Calculated properties

| crystal | space group | case | theory | average bond length from Al to its 8 closest atoms [Å] |
|---|---|---|---|---|
| Pd2AlCu | No. 47 | superlattice with 3/3 periodicity | r²SCAN | 2.626 |
| Fe6AlGa | Pmmm | 3 + 3 superlattice | GGA-PBEsol | 2.452 |